First-principles data

- titanium tin oxide TiSn2O6 (P-42_1m, no. 113): r²SCAN+rVV10 V/N 11.4 Å^3/atom